According to HSE06, PbS (P6_3/mmc, #194) has a net magnetic moment of 0.00 μB per atom.
According to r2SCAN+rVV10, Sn2OF2 (C2/m, #12) has a calculated Kane energy of the transition across the least direct gap of 2.72 eV.
At the r2SCAN, of the electrons alone level, Li4HfTe4 (P2/m, #10) shows a refractive index of 2.729 and a birefringence of 0.684.
According to rev-vdW-DF2, ScSCl (P21/m) has a formation energy of -2.11 eV per atom.